Within DFT (r2SCAN), the complex formed by a B dopant on a Si site and a C dopant on an O site in quartz (silicon dioxide) (P3$_2$21) (in the q = +1 charge state) is found to have a Si Bader charge (one atom, 4.1 Å from the defect center) of 3.24 e, an O Bader charge (one atom, 4.1 Å from the defect center) of -1.59 e, an O Bader charge (one atom, 4.3 Å from the defect center) of -1.61 e and an O Bader charge (one atom, 4.4 Å from the defect center) of -1.61 e. The reaction Si-H + H2O → Si-OH + H2 of one molecule with one Si-H bond in amorphous Si$_{40}$C$_{44}$H$_{60}$ (SiC:H, [H] = 42 at.%) (one typical 1.48 Å bond, first coordination shell of the target Si: 1 × H at 1.48 Å and 3 × C at 1.87, 1.89, 1.90 Å, leaving H 1-fold coordinated by Si) was studied in rev-vdW-DF2 on r2SCAN+rVV10 geometries (remark: the same calculation in r2SCAN+rVV10 missed its lab check on reaction energies; the glass is a bond-switching model), where its ΔE$_{rxn}$ (vs. free molecule + empty glass, by-product removed to the gas phase, negative = favourable) equals -0.65 eV. Within r2SCAN on HSE06 geometries, the complex formed by a Ge dopant on an In site and a N dopant on an O site in bixbyite indium sesquioxide (Ia$\bar{3}$) (charge +1, spin 1/2, on the In site with 6 O at a mean 2.18 Å, about C1 symmetry, nucleus: Ge with 5 O at 1.93 to 1.99 Å and 1 N at 1.96 Å, part of the defect, 1.96 Å from the atom with the most spin) (remark: this charge is never the stable one; the isotropic part lacks core polarization) is found to have an a$_{iso}$(⁷³Ge) of 17.4 MHz and an anisotropic ⁷³Ge hyperfine coupling constant b (A∥ = a + 2b) of 0.41 MHz. Within DLPNO-CCSD(T)/CBS//B3LYP-D4 plus ωB97M-V/SMD solvation with no outer waters, the aqueous equilibrium [Au(H2O)4]³⁺ + C2H7NO ⇌ [Au(C2H8NO)(OH)(H2O)2]³⁺ + H2O (ligand, in any protonation state: ethanolamine) (remark: the same calculation in ωB97M-V/SMD missed its lab check; the method's mean absolute error on like measurements is 9.5 log units; a structure keeps a stray imaginary mode) is found to have a log10 of the stability constant at 25 °C of 29.8. Within RPBE//PBE0-D3(BJ), the gas-phase reaction Al(CH3CH(CH2)CH3)F2 → Al(CH3CH(CH2)CH3)F + F (remark: not checked against measurements) is found to have a 298 K enthalpy of reaction of 621.4 kJ/mol. cherepanovite (rhodium monoarsenide) (r2SCAN-optimized geometry with lattice parameters b < a < c) was studied in r2SCAN with spin–orbit coupling, where its G/A (ballistic) across (111) equals 0.351 ×10¹⁵ S/m². Within hybrid DFT (HSE06), Y at an interstitial site in silicon-I (0 charge state, S = 3/2, nearly tetrahedral (Td) symmetry) (remark: the ground state is unsure; probably depends on the cell's size) is found to have a net spin magnetization summed over all Si sites of 2.57 electrons and a net spin magnetization summed over all Y sites of 0.43 electrons. surface dissociation AlH$_2$(N(CH$_3$)$_3$)* → AlH$_2$* + N(CH$_3$)$_3$* on NiAl(110) with Al/Ni termination was studied in harmonic transition-state theory on optB88-vdW//rev-vdW-DF2 (remark: the same calculation in rev-vdW-DF2 missed its lab check on barriers), where its log10 of the forward rate coefficient in s⁻¹ at 200 °C equals 6.8, its log10 of the forward rate coefficient in s⁻¹ at 300 °C equals 8.0, its log10 of the forward rate coefficient in s⁻¹ at 400 °C equals 8.8 and its log10 of the backward rate constant in site⁻¹ s⁻¹ at 300 °C and unit coverages equals 8.7. atomic H on the Al-terminated RuAl(100) surface (the most weakly bound atom of an adsorbed layer of 9.8 H atoms/nm² (7 per cell), with the others left on the surface, most stable site) was studied in rev-vdW-DF2, where its Δr$_{max}$ of the host atoms (due to all H in the cell) equals 0.26 angstrom and its lattice distortion energy of the host per cell, induced by all H atoms together equals 0.70 eV. the yttrium–antimony neutral-atom pair in isolation (energies in the center-of-mass system, collision at zero impact parameter, lowest state found) was studied in scalar-relativistic CCSD(T) (remark: not checked against measurements; less sure, as one determinant describes the pair poorly), where its internuclear separation at closest approach for E = 30 eV equals 1.551 angstrom. The reaction Si-CH3 + CH3OH → Si-OCH3 + CH4 of one molecule with one Si-CH3 bond in amorphous carbon-doped silicon oxide (SiCOH) with a methyl/Si molar ratio of two thirds (represented by Si$_{27}$C$_{18}$O$_{45}$H$_{54}$) (one representative site, d(Si–C) = 1.83 Å, attacked Si bound to 3 O + 1 C, leaving C to 3 H + 1 Si, ∠Si–C–X = 108°, 111°, 113°) was studied in r2SCAN+rVV10 (remark: barely checked against measurements; the glass is a bond-switching model; probably about 0.2 eV too low, to judge by coupled cluster on molecules), where its energy of the activated complex relative to the free gas and the bare glass equals 1.74 eV and its activation energy relative to the molecule's lowest-energy state next to the bond equals 1.83 eV. Within PW6B95-D3(BJ)//ωB97X-D3(BJ), the MoO$_2$F$_2$···H pre-reaction complex for gas-phase abstraction leading to MoO$_2$F + HF (multiplicity: doublet) (remark: not checked against measurements) is found to have a H$_{rel}$ (298 K, separated reactants as zero) of -0.6 kJ/mol.